perovskite-type LaLuO<sub>3</sub>, film orientation: (110), biaxial strain: 0%, space group: P-1, axes: pseudocubic with a ≤ b, single domain, fixed strain, 0 K by DFT (LDA) (remark: not checked against measurements) -> mean zero-frequency dielectric permittivity ε(0) 29.8, out-of-plane static κ 31.4, zero-frequency relative permittivity along a 35.1, static dielectric constant along b 27.2, zero-frequency relative permittivity for E ∥ c 27.1
yttrium and chlorine co-doped monoclinic Hf<sub>0.5</sub>Zr<sub>0.5</sub>O<sub>2</sub> (P21/c) with cation-site and anion-site dopant fractions of 6.25% and 3.12% respectively, σ = 0, single SQS configuration, Hf<sub>15</sub>Zr<sub>15</sub>Y<sub>2</sub>O<sub>62</sub>Cl<sub>2</sub> by DFT (LDA) -> direction-averaged clamped-strain static permittivity 18.7, lowest principal static dielectric constant at constant strain 15.8, intermediate principal static κ at fixed strain 19.6, largest principal static ε<sub>r</sub> at constant strain 20.9
tetragonal (P42/nmc) HfO<sub>2</sub> with N on 3.12% and H on 3.12% of the anion sites, Hf<sub>32</sub>O<sub>60</sub>N<sub>2</sub>H<sub>2</sub> supercell, zero stress by DFT-PBEsol (remark: the same calculation in r2SCAN+rVV10 missed its lab check; linear only in small fields; functionals disagree widely) -> direction-averaged clamped-strain static permittivity 82.3, lowest principal static dielectric constant at constant strain 19.5, intermediate principal static κ at fixed strain 99.5, largest principal static ε<sub>r</sub> at constant strain 127.8
polar orthorhombic (Pca21) ZrO2 with La on 6.25% of the cation sites and Cl on 3.12% of the anion sites, stress-free, one quasi-random Zr30La2O62Cl2 cell by r2SCAN+rVV10 -> direction-averaged clamped-strain static permittivity 26.4, static k value along the long a-axis at fixed strain 22.8, ε<sub>22</sub>(0), electronic plus ionic, at fixed strain 28.1, polar-axis (c) static dielectric constant, strain-clamped 28.3
monoclinic Hf<sub>0.5</sub>Zr<sub>0.5</sub>O<sub>2</sub> of space group P21/c doped with Gd (6.25% of cation sites) and Ge (3.12% of cation sites), compensated by vacancies on 1.56% of O sites, σ = 0, single SQS configuration, Zr<sub>15</sub>Hf<sub>14</sub>Gd<sub>2</sub>GeO<sub>63</sub> by hybrid DFT (HSE06) -> direction-averaged clamped-strain static permittivity 18.3, lowest principal static dielectric constant at constant strain 15.7, intermediate principal static κ at fixed strain 18.8, largest principal static ε<sub>r</sub> at constant strain 20.4
Ruddlesden-Popper Ba4Ti3O10, (001) film at 0% biaxial strain, space group Fmm2, the ideal Ruddlesden-Popper cell's axes a ≤ b, single domain at 0 K and fixed strain by DFT-PBEsol (remark: the same calculation in r2SCAN+rVV10 missed its lab check; the cell is polar, so this may be a frozen ferroelectric's response) -> mean zero-frequency dielectric permittivity ε(0) 53.0, out-of-plane static κ 39.1, zero-frequency relative permittivity along a 59.9, static dielectric constant along b 59.9, zero-frequency relative permittivity for E ∥ c 39.1
8-formula-unit perovskite SrHfO<sub>3</sub> cell containing 2 Na in place of Sr and 1 vacant O site, most stable configuration found, fully relaxed, Pm symmetry, pseudocubic a ≤ b ≤ c, clamped single-domain values at 0 K by DFT (LDA) (remark: the same calculation in r2SCAN+rVV10 missed its lab check) -> mean zero-frequency dielectric permittivity ε(0) 25.7, zero-frequency relative permittivity along a 26.1, static dielectric constant along b 24.1, zero-frequency relative permittivity for E ∥ c 26.8
polar orthorhombic (Pca21) HfO2 with Se on 3.12% of the anion sites, stress-free, Hf32O62Se2 cell by DFT-PBEsol -> direction-averaged clamped-strain static permittivity 24.6, static k value along the long a-axis at fixed strain 21.7, ε<sub>22</sub>(0), electronic plus ionic, at fixed strain 25.6, polar-axis (c) static dielectric constant, strain-clamped 26.6
anatase polymorph of TiO<sub>2</sub> with 3 Ta and 1 Li incorporated substitutionally at Ti sites for every 16 formula units, lowest-energy ordering located, σ = 0, SG Pmm2, ideal anatase setting with a ≤ b, monodomain, 0 K, fixed strain by DFT-PBEsol (remark: the same calculation in r2SCAN+rVV10 missed its lab check; the cell is polar, so this may be a frozen ferroelectric's response) -> mean zero-frequency dielectric permittivity ε(0) 69.3, zero-frequency relative permittivity along a 60.2, static dielectric constant along b 123, zero-frequency relative permittivity for E ∥ c 24.4
tetragonal (P42/nmc) ZrO2 with Eu on 12.5% of the cation sites and compensating vacancies on 3.12% of the O sites, stress-free, one quasi-random Zr28Eu4O62 cell by DFT-PBEsol (remark: the same calculation in r2SCAN+rVV10 missed its lab check; the tetragonal cell is distorted, and is tetragonal only on average; the cell is held, and may deform if free) -> direction-averaged clamped-strain static permittivity 37.5, lowest principal static dielectric constant at constant strain 31.5, intermediate principal static κ at fixed strain 35.8, largest principal static ε<sub>r</sub> at constant strain 45.3
polar orthorhombic (Pca21) ZrO2 with Sc on 6.25% of the cation sites and H on 3.12% of the anion sites, stress-free, one quasi-random Zr30Sc2O62H2 cell by DFT-PBEsol -> direction-averaged clamped-strain static permittivity 25.7, static k value along the long a-axis at fixed strain 22.0, ε<sub>22</sub>(0), electronic plus ionic, at fixed strain 27.5, polar-axis (c) static dielectric constant, strain-clamped 27.4
perovskite BaZrO<sub>3</sub> with Ba partly replaced by 1 La and 1 K in 8 formula units, lowest-energy configuration located, stress-free, space-group symmetry P-4m2, a<sub>pc</sub> ≤ b<sub>pc</sub> ≤ c<sub>pc</sub>, clamped single domain at 0 K by DFT (LDA) (remark: the same calculation in r2SCAN+rVV10 missed its lab check) -> mean zero-frequency dielectric permittivity ε(0) 44.2, zero-frequency relative permittivity along a 44.3, static dielectric constant along b 44.3, zero-frequency relative permittivity for E ∥ c 43.9